Relaxed structures from a DFT study of a neutral Se atom on As's site in clean GaAs(001)-β2(2×4)

They can include metastable forms and reference structures, such as a clean host or a free molecule. Learned potentials proposed many of the starting structures, and made any amorphous part.

A slab (As87Ga76H24Se, net moment 1 μB), relaxed in r2SCAN+rVV10 with the first 56 atoms held:
188
Lattice="15.9741 0 0 0 15.9741 0 0 0 27.5" pbc="T T F"
H 0.833 0 6
H 3.16 0 6
H 7.154 0 6
H 8.82 0 6
H 11.147 0 6
H 15.141 0 6
H 3.16 3.994 6
H 4.827 3.994 6
H 7.154 3.994 6
H 11.147 3.994 6
H 12.814 3.994 6
H 15.141 3.994 6
H 0.833 7.987 6
H 3.16 7.987 6
H 7.154 7.987 6
H 8.82 7.987 6
H 11.147 7.987 6
H 15.141 7.987 6
H 3.16 11.981 6
H 4.827 11.981 6
H 7.154 11.981 6
H 11.147 11.981 6
H 12.814 11.981 6
H 15.141 11.981 6
As 1.997 0 6.994
As 5.99 0 6.994
As 9.984 0 6.994
As 13.977 0 6.994
As 1.997 3.994 6.994
As 5.99 3.994 6.994
As 9.984 3.994 6.994
As 13.977 3.994 6.994
As 1.997 7.987 6.994
As 5.99 7.987 6.994
As 9.984 7.987 6.994
As 13.977 7.987 6.994
As 1.997 11.981 6.994
As 5.99 11.981 6.994
As 9.984 11.981 6.994
As 13.977 11.981 6.994
Ga 1.997 1.997 8.406
Ga 5.99 1.997 8.406
Ga 9.984 1.997 8.406
Ga 13.977 1.997 8.406
Ga 1.997 5.99 8.406
Ga 5.99 5.99 8.406
Ga 9.984 5.99 8.406
Ga 13.977 5.99 8.406
Ga 1.997 9.984 8.406
Ga 5.99 9.984 8.406
Ga 9.984 9.984 8.406
Ga 13.977 9.984 8.406
Ga 1.997 13.977 8.406
Ga 5.99 13.977 8.406
Ga 9.984 13.977 8.406
Ga 13.977 13.977 8.406
As 4.015 1.938 9.835
As 12 1.947 9.824
As 0.021 2.015 9.824
As 8.006 2.006 9.834
As 0.021 5.966 9.812
As 4.022 6.05 9.81
As 7.998 5.975 9.808
As 11.999 6.039 9.812
As 4.008 9.949 9.828
As 12.001 9.944 9.822
As 0.02 10.011 9.822
As 8.013 10.016 9.828
As 0.02 13.949 9.811
As 8.004 13.944 9.807
As 4.015 14.017 9.807
As 11.999 14.022 9.811
Ga 3.944 4.008 11.132
Ga 0.095 3.997 11.236
Ga 8.191 4.007 11.201
Ga 12.047 3.999 11.167
Ga 0.044 7.985 11.223
Ga 8.065 7.986 11.221
Ga 0.101 11.987 11.25
Ga 4.032 11.998 11.199
Ga 12.043 11.99 11.182
Ga 8.061 15.94 11.231
Ga 0.046 15.959 11.229
Ga 4.077 7.989 11.291
Ga 12.098 7.988 11.287
Ga 8.103 11.996 11.263
Ga 4.076 15.942 11.299
Ga 12.098 15.961 11.293
Se 6.056 3.993 12.583
As 14.041 4.007 12.59
As 6.053 11.98 12.592
As 10.097 12.016 12.647
As 14.043 12.005 12.595
As 2.065 4.02 12.663
As 10.11 4.023 12.664
As 2.051 7.964 12.656
As 6.087 7.992 12.661
As 10.059 7.965 12.656
As 14.072 7.975 12.705
As 2.073 12.017 12.654
As 2.051 15.927 12.667
As 10.058 15.93 12.661
As 14.074 15.948 12.711
As 6.083 15.954 12.676
Ga 2.09 1.994 14.006
Ga 10.046 1.995 14.002
Ga 14.059 2.038 14.032
Ga 2.098 10.004 14.013
Ga 10.035 10.008 14.008
Ga 14.059 10.04 14.036
Ga 6.059 1.941 14.12
Ga 14.054 5.94 14.092
Ga 1.994 5.987 14.132
Ga 6.067 6.032 14.099
Ga 10.142 5.989 14.134
Ga 6.058 10.021 14.057
Ga 6.054 13.926 14.073
Ga 14.069 13.922 14.125
Ga 1.997 13.951 14.17
Ga 10.131 13.951 14.156
As 0.118 2.041 15.382
As 12.019 2.029 15.379
As 8.079 2.058 15.447
As 0.119 10.046 15.384
As 4.068 10.046 15.448
As 12.016 10.026 15.378
As 8.061 10.052 15.442
As 4.052 2.032 15.459
As 4.054 5.921 15.455
As 8.082 5.918 15.455
As 4.06 13.914 15.482
As 8.065 13.911 15.466
As 0.002 5.954 15.602
As 12.131 5.962 15.607
As 0.008 13.941 15.647
As 12.133 13.945 15.621
Ga 4.054 7.994 16.741
Ga 8.071 7.997 16.738
Ga 12.3 8.11 16.838
Ga 15.814 8.11 16.821
Ga 4.027 15.951 16.806
Ga 8.069 15.966 16.764
Ga 12.305 0.119 16.853
Ga 15.868 0.135 16.879
Ga 12.214 3.87 16.982
Ga 15.909 3.874 16.99
Ga 4.12 3.978 16.977
Ga 8.01 3.987 16.986
Ga 15.956 11.846 17.047
Ga 12.218 11.853 17
Ga 4.086 11.979 17.019
Ga 8.002 11.978 16.998
As 6.064 0.002 18.097
As 10.162 0.004 18.095
As 1.967 7.982 18.081
As 6.066 7.994 18.074
As 10.157 8.001 18.085
As 1.981 15.928 18.16
As 14.065 0.719 18.446
As 2.082 3.969 18.401
As 10.057 3.977 18.4
As 14.061 8.685 18.438
As 10.054 11.976 18.408
As 14.056 3.245 18.495
As 6.067 3.981 18.514
As 14.058 11.21 18.507
As 2.087 12.008 18.459
As 6.057 11.988 18.53
Ga 2.664 6.118 19.432
Ga 9.468 6.13 19.44
Ga 2.666 9.853 19.425
Ga 2.699 1.831 19.466
Ga 9.453 1.845 19.474
Ga 9.447 9.848 19.466
Ga 9.503 14.12 19.498
Ga 6.065 6.201 19.722
Ga 6.058 9.775 19.743
Ga 6.071 1.773 19.768
Ga 6.021 14.201 19.771
Ga 2.219 14.138 19.866
As 4.118 6.72 21.223
As 8.012 6.718 21.233
As 4.106 9.226 21.225
As 8.024 1.248 21.275
As 4.142 1.273 21.282
As 8.003 9.225 21.252
As 4.142 14.748 21.293
As 8.018 14.714 21.255

A slab (As87Ga76H24Se, net moment 1 μB), relaxed in r2SCAN+rVV10 with the first 56 atoms held:
188
Lattice="15.9741 0 0 0 15.9741 0 0 0 27.5" pbc="T T F"
H 0.833 0 6
H 3.16 0 6
H 7.154 0 6
H 8.82 0 6
H 11.147 0 6
H 15.141 0 6
H 3.16 3.994 6
H 4.827 3.994 6
H 7.154 3.994 6
H 11.147 3.994 6
H 12.814 3.994 6
H 15.141 3.994 6
H 0.833 7.987 6
H 3.16 7.987 6
H 7.154 7.987 6
H 8.82 7.987 6
H 11.147 7.987 6
H 15.141 7.987 6
H 3.16 11.981 6
H 4.827 11.981 6
H 7.154 11.981 6
H 11.147 11.981 6
H 12.814 11.981 6
H 15.141 11.981 6
As 1.997 0 6.994
As 5.99 0 6.994
As 9.984 0 6.994
As 13.977 0 6.994
As 1.997 3.994 6.994
As 5.99 3.994 6.994
As 9.984 3.994 6.994
As 13.977 3.994 6.994
As 1.997 7.987 6.994
As 5.99 7.987 6.994
As 9.984 7.987 6.994
As 13.977 7.987 6.994
As 1.997 11.981 6.994
As 5.99 11.981 6.994
As 9.984 11.981 6.994
As 13.977 11.981 6.994
Ga 1.997 1.997 8.406
Ga 5.99 1.997 8.406
Ga 9.984 1.997 8.406
Ga 13.977 1.997 8.406
Ga 1.997 5.99 8.406
Ga 5.99 5.99 8.406
Ga 9.984 5.99 8.406
Ga 13.977 5.99 8.406
Ga 1.997 9.984 8.406
Ga 5.99 9.984 8.406
Ga 9.984 9.984 8.406
Ga 13.977 9.984 8.406
Ga 1.997 13.977 8.406
Ga 5.99 13.977 8.406
Ga 9.984 13.977 8.406
Ga 13.977 13.977 8.406
As 4.014 1.94 9.83
As 0.021 2.017 9.823
As 8.007 2.009 9.831
As 12 1.95 9.823
As 0.021 5.97 9.813
As 7.997 5.978 9.813
As 11.999 6.041 9.813
As 4.023 6.051 9.814
As 4.008 9.945 9.828
As 12.001 9.941 9.822
As 0.02 10.009 9.822
As 8.013 10.014 9.829
As 0.02 13.946 9.811
As 8.004 13.941 9.807
As 4.015 14.015 9.807
As 11.999 14.02 9.811
Ga 3.946 4.007 11.132
Ga 0.095 4 11.235
Ga 8.193 4.007 11.201
Ga 12.045 4.002 11.169
Ga 0.042 7.986 11.229
Ga 8.067 7.989 11.232
Ga 0.096 11.983 11.249
Ga 4.038 11.994 11.196
Ga 12.039 11.987 11.182
Ga 8.065 15.942 11.223
Ga 0.043 15.959 11.223
Ga 4.082 7.99 11.298
Ga 12.095 7.987 11.292
Ga 8.108 11.992 11.264
Ga 4.078 15.944 11.29
Ga 12.095 15.963 11.287
Se 6.055 3.993 12.583
As 14.042 4.016 12.589
As 2.074 12.011 12.647
As 6.056 11.978 12.592
As 14.038 11.994 12.595
As 2.065 4.027 12.663
As 10.109 4.029 12.665
As 2.052 7.964 12.661
As 6.089 7.997 12.676
As 10.06 7.966 12.666
As 14.07 7.976 12.711
As 10.098 12.009 12.652
As 2.051 15.928 12.657
As 10.058 15.929 12.656
As 14.073 15.95 12.704
As 6.085 15.96 12.662
Ga 2.088 1.994 13.992
Ga 10.048 1.996 13.993
Ga 14.054 2.044 14.019
Ga 2.095 10.005 14.015
Ga 10.044 10.005 14.028
Ga 6.072 1.946 14.102
Ga 14.049 5.944 14.104
Ga 1.997 5.989 14.143
Ga 6.082 6.036 14.119
Ga 10.14 5.989 14.148
Ga 6.078 10.028 14.073
Ga 14.038 10.036 14.052
Ga 2.004 13.948 14.15
Ga 6.075 13.933 14.058
Ga 14.048 13.919 14.107
Ga 10.128 13.951 14.152
As 0.118 2.047 15.372
As 12.021 2.035 15.369
As 4.056 2.053 15.438
As 8.082 2.068 15.441
As 0.115 10.036 15.383
As 12.012 10.021 15.412
As 4.058 5.932 15.463
As 8.088 5.939 15.478
As 4.071 10.033 15.45
As 8.072 10.049 15.463
As 4.071 13.912 15.459
As 8.068 13.899 15.466
As 0.004 5.96 15.613
As 12.131 5.967 15.616
As 0.004 13.933 15.614
As 12.128 13.936 15.617
Ga 4.065 15.966 16.748
Ga 8.083 15.967 16.733
Ga 12.295 0.115 16.827
Ga 15.813 0.117 16.825
Ga 4.068 7.994 16.774
Ga 8.109 8.013 16.796
Ga 15.801 8.116 16.845
Ga 12.251 8.097 16.889
Ga 12.201 3.871 16.979
Ga 15.9 3.874 16.988
Ga 4.13 3.986 16.978
Ga 8.021 3.994 16.988
Ga 12.16 11.864 17.038
Ga 15.886 11.854 17.012
Ga 4.135 11.968 16.989
Ga 8.05 11.967 17.025
As 1.975 0.011 18.088
As 10.165 0.03 18.08
As 1.97 8.006 18.097
As 6.077 7.989 18.096
As 6.076 15.97 18.075
As 10.153 8.06 18.16
As 14.057 0.708 18.429
As 2.085 3.981 18.398
As 10.062 3.99 18.405
As 2.084 11.956 18.407
As 14.05 3.234 18.488
As 6.069 3.983 18.514
As 14.05 8.692 18.457
As 14.042 11.219 18.516
As 10.052 11.925 18.461
As 6.077 11.951 18.528
Ga 2.668 6.135 19.447
Ga 9.462 6.151 19.44
Ga 2.674 14.106 19.437
Ga 9.494 14.101 19.397
Ga 2.69 1.851 19.468
Ga 9.457 1.863 19.464
Ga 2.659 9.834 19.515
Ga 6.075 1.77 19.74
Ga 6.072 6.199 19.749
Ga 6.083 14.17 19.725
Ga 6.115 9.745 19.788
Ga 9.905 9.817 19.889
As 8.014 1.234 21.249
As 4.113 6.709 21.248
As 4.13 14.705 21.228
As 8.042 14.703 21.203
As 4.135 1.237 21.255
As 8.009 6.686 21.259
As 4.125 9.217 21.273
As 7.991 9.186 21.313

A slab (As87Ga76H24Se, net moment 1 μB), relaxed in r2SCAN+rVV10 with the first 56 atoms held:
188
Lattice="15.9741 0 0 0 15.9741 0 0 0 27.5" pbc="T T F"
H 0.833 0 6
H 3.16 0 6
H 7.154 0 6
H 8.82 0 6
H 11.147 0 6
H 15.141 0 6
H 3.16 3.994 6
H 4.827 3.994 6
H 7.154 3.994 6
H 11.147 3.994 6
H 12.814 3.994 6
H 15.141 3.994 6
H 0.833 7.987 6
H 3.16 7.987 6
H 7.154 7.987 6
H 8.82 7.987 6
H 11.147 7.987 6
H 15.141 7.987 6
H 3.16 11.981 6
H 4.827 11.981 6
H 7.154 11.981 6
H 11.147 11.981 6
H 12.814 11.981 6
H 15.141 11.981 6
As 1.997 0 6.994
As 5.99 0 6.994
As 9.984 0 6.994
As 13.977 0 6.994
As 1.997 3.994 6.994
As 5.99 3.994 6.994
As 9.984 3.994 6.994
As 13.977 3.994 6.994
As 1.997 7.987 6.994
As 5.99 7.987 6.994
As 9.984 7.987 6.994
As 13.977 7.987 6.994
As 1.997 11.981 6.994
As 5.99 11.981 6.994
As 9.984 11.981 6.994
As 13.977 11.981 6.994
Ga 1.997 1.997 8.406
Ga 5.99 1.997 8.406
Ga 9.984 1.997 8.406
Ga 13.977 1.997 8.406
Ga 1.997 5.99 8.406
Ga 5.99 5.99 8.406
Ga 9.984 5.99 8.406
Ga 13.977 5.99 8.406
Ga 1.997 9.984 8.406
Ga 5.99 9.984 8.406
Ga 9.984 9.984 8.406
Ga 13.977 9.984 8.406
Ga 1.997 13.977 8.406
Ga 5.99 13.977 8.406
Ga 9.984 13.977 8.406
Ga 13.977 13.977 8.406
As 11.995 1.934 9.828
As 0.018 2.017 9.824
As 4.009 1.952 9.83
As 8.02 1.998 9.832
As 0.019 5.968 9.812
As 4.015 6.035 9.806
As 8.012 5.975 9.81
As 11.994 6.055 9.816
As 4.008 9.948 9.827
As 12 9.946 9.822
As 0.019 10.013 9.822
As 8.014 10.016 9.829
As 8.004 13.941 9.807
As 0.02 13.951 9.811
As 4.015 14.019 9.807
As 11.999 14.022 9.811
Ga 12.121 4.001 11.121
Ga 0.107 3.999 11.235
Ga 4.03 4.009 11.176
Ga 8.023 3.999 11.202
Ga 0.055 7.987 11.223
Ga 8.035 7.986 11.224
Ga 0.103 11.989 11.249
Ga 4.035 11.998 11.194
Ga 12.042 11.991 11.186
Ga 8.033 15.936 11.233
Ga 0.055 15.961 11.23
Ga 4.086 7.978 11.277
Ga 12.106 8 11.299
Ga 8.096 11.995 11.265
Ga 4.087 15.954 11.287
Ga 12.103 15.951 11.304
As 2.077 4.025 12.645
As 6.041 3.989 12.601
Se 10.092 4.027 12.641
As 14.05 4.01 12.604
As 10.052 7.969 12.642
As 6.05 11.983 12.597
As 10.093 12.018 12.648
As 14.043 12.007 12.595
As 10.049 15.927 12.65
As 2.06 7.961 12.654
As 6.077 7.991 12.675
As 14.081 7.983 12.707
As 2.076 12.018 12.651
As 2.059 15.937 12.663
As 14.079 15.945 12.713
As 6.076 15.958 12.692
Ga 2.102 2.01 14.002
Ga 14.065 2.031 14.032
Ga 6.053 5.965 14.033
Ga 2.102 10.003 14.007
Ga 10.029 10.01 14.017
Ga 14.057 10.046 14.042
Ga 10.026 1.93 14.067
Ga 6.05 2.016 14.051
Ga 2.008 5.978 14.129
Ga 14.065 5.954 14.095
Ga 6.06 10.02 14.054
Ga 6.059 13.931 14.071
Ga 14.058 13.92 14.128
Ga 10.127 6.072 14.204
Ga 10.127 13.949 14.168
Ga 2.005 13.958 14.159
As 0.124 2.046 15.378
As 12.025 2.049 15.378
As 0.123 10.045 15.381
As 4.069 10.047 15.45
As 12.014 10.034 15.38
As 8.057 10.058 15.447
As 4.064 2.032 15.452
As 8.043 2.053 15.452
As 4.065 5.938 15.452
As 8.05 5.921 15.453
As 4.062 13.92 15.482
As 8.064 13.91 15.477
As 0.011 5.958 15.604
As 12.144 5.96 15.61
As 0.008 13.942 15.634
As 12.128 13.949 15.63
Ga 4.053 7.995 16.746
Ga 8.078 8 16.737
Ga 12.291 8.12 16.84
Ga 15.816 8.114 16.825
Ga 4.039 15.965 16.793
Ga 8.084 15.962 16.78
Ga 12.266 0.128 16.864
Ga 15.836 0.132 16.857
Ga 12.197 3.876 17.002
Ga 15.906 3.877 16.988
Ga 4.119 3.987 16.958
Ga 8.018 3.989 16.984
Ga 12.189 11.853 17.021
Ga 15.927 11.853 17.029
Ga 4.108 11.98 17.01
Ga 8.024 11.981 17.017
As 6.067 0.011 18.098
As 1.967 7.996 18.092
As 6.07 7.996 18.074
As 10.159 7.999 18.089
As 1.967 15.961 18.137
As 10.155 15.964 18.126
As 14.05 0.724 18.434
As 2.084 3.978 18.396
As 10.054 3.98 18.41
As 14.059 8.685 18.437
As 2.084 11.993 18.439
As 10.057 11.992 18.436
As 14.054 3.248 18.494
As 6.064 3.987 18.504
As 14.054 11.21 18.506
As 6.066 11.986 18.534
Ga 2.658 6.126 19.44
Ga 9.476 6.133 19.448
Ga 2.696 1.848 19.463
Ga 9.443 1.845 19.471
Ga 2.677 9.852 19.45
Ga 9.46 9.855 19.455
Ga 6.072 6.201 19.718
Ga 6.073 9.772 19.747
Ga 2.421 14.131 19.692
Ga 9.691 14.132 19.669
Ga 6.071 1.785 19.764
Ga 6.07 14.203 19.761
As 4.125 6.718 21.224
As 8.014 6.722 21.234
As 4.123 9.224 21.238
As 8.02 9.228 21.246
As 4.131 1.276 21.274
As 8.011 1.273 21.281
As 4.139 14.742 21.271
As 8.004 14.739 21.275

A slab (As87Ga76H24Se, net moment 1 μB), relaxed in r2SCAN+rVV10 with the first 56 atoms held:
188
Lattice="15.9741 0 0 0 15.9741 0 0 0 27.5" pbc="T T F"
H 0.833 0 6
H 3.16 0 6
H 7.154 0 6
H 8.82 0 6
H 11.147 0 6
H 15.141 0 6
H 3.16 3.994 6
H 4.827 3.994 6
H 7.154 3.994 6
H 11.147 3.994 6
H 12.814 3.994 6
H 15.141 3.994 6
H 0.833 7.987 6
H 3.16 7.987 6
H 7.154 7.987 6
H 8.82 7.987 6
H 11.147 7.987 6
H 15.141 7.987 6
H 3.16 11.981 6
H 4.827 11.981 6
H 7.154 11.981 6
H 11.147 11.981 6
H 12.814 11.981 6
H 15.141 11.981 6
As 1.997 0 6.994
As 5.99 0 6.994
As 9.984 0 6.994
As 13.977 0 6.994
As 1.997 3.994 6.994
As 5.99 3.994 6.994
As 9.984 3.994 6.994
As 13.977 3.994 6.994
As 1.997 7.987 6.994
As 5.99 7.987 6.994
As 9.984 7.987 6.994
As 13.977 7.987 6.994
As 1.997 11.981 6.994
As 5.99 11.981 6.994
As 9.984 11.981 6.994
As 13.977 11.981 6.994
Ga 1.997 1.997 8.406
Ga 5.99 1.997 8.406
Ga 9.984 1.997 8.406
Ga 13.977 1.997 8.406
Ga 1.997 5.99 8.406
Ga 5.99 5.99 8.406
Ga 9.984 5.99 8.406
Ga 13.977 5.99 8.406
Ga 1.997 9.984 8.406
Ga 5.99 9.984 8.406
Ga 9.984 9.984 8.406
Ga 13.977 9.984 8.406
Ga 1.997 13.977 8.406
Ga 5.99 13.977 8.406
Ga 9.984 13.977 8.406
Ga 13.977 13.977 8.406
As 11.995 1.937 9.828
As 0.019 2.019 9.824
As 4.009 1.955 9.831
As 8.019 2 9.832
As 0.019 5.968 9.812
As 4.016 6.035 9.808
As 8.012 5.976 9.812
As 11.993 6.055 9.816
As 4.008 9.946 9.828
As 12 9.943 9.822
As 0.02 10.01 9.822
As 8.014 10.013 9.83
As 8.005 13.941 9.805
As 0.02 13.951 9.811
As 4.015 14.019 9.806
As 11.998 14.022 9.81
Ga 12.121 4.002 11.124
Ga 0.109 4.001 11.238
Ga 4.031 4.011 11.182
Ga 8.022 4 11.207
Ga 0.056 7.985 11.226
Ga 8.034 7.984 11.229
Ga 0.104 11.988 11.246
Ga 4.035 11.998 11.19
Ga 12.041 11.989 11.183
Ga 8.033 15.937 11.229
Ga 0.055 15.963 11.226
Ga 4.087 7.977 11.282
Ga 12.104 7.998 11.302
Ga 8.096 11.994 11.261
Ga 4.086 15.955 11.283
Ga 12.102 15.953 11.301
As 6.041 3.992 12.61
Se 10.092 4.03 12.646
As 14.05 4.014 12.606
As 10.051 7.966 12.649
As 2.077 12.015 12.648
As 6.05 11.981 12.591
As 10.092 12.015 12.644
As 14.043 12.001 12.589
As 10.048 15.93 12.647
As 2.077 4.027 12.651
As 2.06 7.958 12.66
As 6.077 7.988 12.684
As 14.081 7.979 12.708
As 2.06 15.94 12.66
As 14.079 15.949 12.708
As 6.076 15.959 12.685
Ga 2.103 2.01 14.004
Ga 14.065 2.034 14.031
Ga 2.103 10.003 14.008
Ga 10.028 10.011 14.018
Ga 14.058 10.043 14.038
Ga 10.025 1.931 14.07
Ga 6.051 2.014 14.052
Ga 2.008 5.977 14.142
Ga 6.054 5.965 14.051
Ga 14.065 5.955 14.104
Ga 6.06 10.023 14.055
Ga 6.06 13.931 14.059
Ga 14.057 13.919 14.11
Ga 2.007 13.958 14.147
Ga 10.126 6.072 14.217
Ga 10.124 13.95 14.156
As 0.123 2.05 15.379
As 12.026 2.054 15.378
As 0.122 10.04 15.38
As 12.015 10.03 15.378
As 4.064 2.044 15.457
As 8.043 2.067 15.458
As 4.064 5.937 15.47
As 8.051 5.921 15.472
As 4.068 10.036 15.455
As 8.058 10.05 15.452
As 4.063 13.922 15.473
As 8.062 13.914 15.468
As 0.01 5.958 15.616
As 12.145 5.961 15.621
As 0.007 13.941 15.617
As 12.128 13.948 15.614
Ga 12.28 0.122 16.844
Ga 15.818 0.125 16.838
Ga 4.049 7.991 16.772
Ga 8.081 7.998 16.762
Ga 15.82 8.118 16.839
Ga 4.044 15.972 16.778
Ga 8.08 15.971 16.766
Ga 12.286 8.125 16.853
Ga 12.195 3.874 17.014
Ga 15.909 3.874 17.002
Ga 4.116 3.989 16.987
Ga 8.026 3.992 17.015
Ga 12.204 11.858 17.001
Ga 15.91 11.859 17.009
Ga 4.114 11.976 16.991
Ga 8.022 11.98 17
As 1.957 0.006 18.118
As 6.067 0.015 18.095
As 10.162 0.007 18.105
As 1.962 7.994 18.113
As 6.07 7.995 18.093
As 10.162 7.995 18.106
As 14.048 0.713 18.432
As 2.079 3.986 18.414
As 10.063 3.99 18.429
As 14.057 8.696 18.444
As 2.079 11.973 18.419
As 10.064 11.976 18.418
As 14.054 3.236 18.5
As 6.065 3.993 18.525
As 14.054 11.22 18.504
As 6.067 11.98 18.523
Ga 2.704 1.859 19.449
Ga 9.439 1.856 19.456
Ga 2.585 6.133 19.52
Ga 9.55 6.14 19.523
Ga 2.704 9.847 19.45
Ga 9.442 9.85 19.455
Ga 2.571 14.119 19.534
Ga 9.556 14.12 19.523
Ga 6.072 6.206 19.745
Ga 6.072 14.193 19.742
Ga 6.073 1.788 19.767
Ga 6.075 9.776 19.761
As 4.126 6.733 21.247
As 4.128 14.724 21.247
As 4.123 1.257 21.261
As 8.02 1.255 21.266
As 8.017 6.736 21.255
As 4.127 9.24 21.258
As 8.02 9.244 21.263
As 8.018 14.721 21.251

A slab (As87Ga76H24Se, net moment 1 μB), relaxed in r2SCAN+rVV10 with the first 56 atoms held:
188
Lattice="15.9741 0 0 0 15.9741 0 0 0 27.5" pbc="T T F"
H 0.833 0 6
H 3.16 0 6
H 7.154 0 6
H 8.82 0 6
H 11.147 0 6
H 15.141 0 6
H 3.16 3.994 6
H 4.827 3.994 6
H 7.154 3.994 6
H 11.147 3.994 6
H 12.814 3.994 6
H 15.141 3.994 6
H 0.833 7.987 6
H 3.16 7.987 6
H 7.154 7.987 6
H 8.82 7.987 6
H 11.147 7.987 6
H 15.141 7.987 6
H 3.16 11.981 6
H 4.827 11.981 6
H 7.154 11.981 6
H 11.147 11.981 6
H 12.814 11.981 6
H 15.141 11.981 6
As 1.997 0 6.994
As 5.99 0 6.994
As 9.984 0 6.994
As 13.977 0 6.994
As 1.997 3.994 6.994
As 5.99 3.994 6.994
As 9.984 3.994 6.994
As 13.977 3.994 6.994
As 1.997 7.987 6.994
As 5.99 7.987 6.994
As 9.984 7.987 6.994
As 13.977 7.987 6.994
As 1.997 11.981 6.994
As 5.99 11.981 6.994
As 9.984 11.981 6.994
As 13.977 11.981 6.994
Ga 1.997 1.997 8.406
Ga 5.99 1.997 8.406
Ga 9.984 1.997 8.406
Ga 13.977 1.997 8.406
Ga 1.997 5.99 8.406
Ga 5.99 5.99 8.406
Ga 9.984 5.99 8.406
Ga 13.977 5.99 8.406
Ga 1.997 9.984 8.406
Ga 5.99 9.984 8.406
Ga 9.984 9.984 8.406
Ga 13.977 9.984 8.406
Ga 1.997 13.977 8.406
Ga 5.99 13.977 8.406
Ga 9.984 13.977 8.406
Ga 13.977 13.977 8.406
As 12.001 1.946 9.822
As 0.019 2.016 9.821
As 4.007 1.952 9.827
As 8.014 2.02 9.828
As 0.014 5.947 9.815
As 4.013 6.03 9.807
As 8.007 5.956 9.807
As 12.006 6.019 9.815
As 4.006 9.948 9.829
As 0.014 10.028 9.827
As 8.015 10.015 9.831
As 12.008 9.962 9.826
As 8.004 13.948 9.807
As 0.019 13.954 9.811
As 4.014 14.021 9.807
As 12 14.028 9.81
Ga 4.042 4.003 11.183
Ga 12.023 3.983 11.183
Ga 0.136 7.982 11.17
Ga 8.042 7.97 11.207
Ga 12.014 7.985 11.243
Ga 4.04 12.002 11.192
Ga 12.026 12.008 11.19
Ga 0.055 15.965 11.236
Ga 8.042 15.956 11.223
Ga 0.117 3.982 11.252
Ga 8.095 4.001 11.252
Ga 4.097 7.974 11.273
Ga 0.117 12.004 11.258
Ga 8.093 12 11.258
Ga 4.089 15.958 11.288
Ga 12.087 15.966 11.3
As 2.086 4.014 12.646
As 6.052 3.985 12.585
As 10.085 4.017 12.646
As 14.04 3.993 12.573
As 6.051 11.983 12.595
As 14.043 12.02 12.582
As 2.068 7.956 12.671
As 6.086 7.982 12.676
As 10.039 7.957 12.673
Se 14.073 7.969 12.701
As 2.084 12.026 12.657
As 10.085 12.025 12.65
As 2.06 15.937 12.664
As 10.046 15.939 12.659
As 6.081 15.965 12.685
As 14.072 15.951 12.708
Ga 2.105 2.004 14.014
Ga 10.026 2.004 14.008
Ga 14.057 2.033 14.047
Ga 6.062 5.947 14.033
Ga 2.112 10.012 14.005
Ga 6.056 10.016 14.045
Ga 10.018 10.015 14.002
Ga 6.054 2.025 14.051
Ga 2.016 5.956 14.133
Ga 10.114 5.959 14.135
Ga 14.056 10.131 14.098
Ga 6.051 13.939 14.062
Ga 14.069 13.936 14.135
Ga 14.05 5.83 14.162
Ga 2.004 13.966 14.171
Ga 10.121 13.966 14.156
As 0.123 2.038 15.381
As 8.056 2.049 15.441
As 12.01 2.028 15.377
As 0.133 10.033 15.385
As 4.072 10.045 15.45
As 11.998 10.014 15.381
As 8.053 10.052 15.444
As 4.069 2.021 15.456
As 4.071 5.931 15.453
As 8.059 5.927 15.45
As 4.063 13.919 15.484
As 8.058 13.916 15.466
As 0.02 5.956 15.609
As 12.107 5.963 15.615
As 0.011 13.945 15.646
As 12.126 13.949 15.62
Ga 4.05 7.989 16.74
Ga 8.068 7.991 16.733
Ga 8.064 0.001 16.76
Ga 15.813 8.106 16.837
Ga 4.024 15.958 16.808
Ga 12.302 0.123 16.857
Ga 15.87 0.139 16.887
Ga 12.296 8.107 16.855
Ga 12.206 3.856 16.993
Ga 15.911 3.861 17
Ga 4.116 3.975 16.958
Ga 8.007 3.985 16.967
Ga 12.211 11.861 17.002
Ga 15.958 11.852 17.046
Ga 4.084 11.982 17.015
Ga 7.995 11.983 16.992
As 6.062 0.002 18.098
As 10.159 0.007 18.095
As 1.965 7.981 18.087
As 6.063 7.996 18.073
As 10.153 8.002 18.088
As 1.978 15.925 18.167
As 14.062 0.718 18.45
As 2.083 3.968 18.398
As 10.05 3.977 18.396
As 14.059 8.692 18.446
As 10.051 11.976 18.405
As 14.053 3.244 18.503
As 6.065 3.982 18.502
As 14.058 11.216 18.501
As 2.085 12.006 18.456
As 6.053 11.989 18.529
Ga 2.66 6.113 19.433
Ga 9.469 6.126 19.441
Ga 2.657 9.854 19.428
Ga 2.693 1.831 19.467
Ga 9.455 1.847 19.477
Ga 9.45 9.849 19.471
Ga 9.497 14.124 19.488
Ga 6.063 6.196 19.713
Ga 6.055 9.776 19.739
Ga 6.069 1.779 19.761
Ga 6.018 14.204 19.771
Ga 2.197 14.138 19.882
As 4.117 6.72 21.218
As 8.009 6.717 21.228
As 4.103 9.225 21.222
As 8.02 1.248 21.272
As 4.141 1.278 21.28
As 8 9.225 21.25
As 8.019 14.713 21.251
As 4.137 14.752 21.294
